DFT results

With DFT (r2SCAN), we obtain for a Zn atom (with a share of the trapped electrons; neighbours O at 1.98, 1.98 and 2.00 Å; nearest metal In at 2.82 Å; 3.89 Å from the defect) at interstitial H (charge -1; as a hydroxyl; nearest metals Zn at 2.4 Å, Zn at 2.7 Å, Zn at 2.7 Å, In at 2.8 Å and In at 2.9 Å) in amorphous In-Zn oxide (In:Zn = 1:3) (remark: a learned potential made the glass; it may ionize in a larger cell; metals trap two of the electrons, and in HSE06 such forms are almost never as stable as charge +1; includes a lasting rearrangement of the glass) an increase in s-electron count within the atomic sphere relative to the same atom without the defect of 0.05.